BaSrPb in No. 11
functional: r²SCAN+rVV10
total magnetic moment per atom: 0.00 Bohr magnetons per atom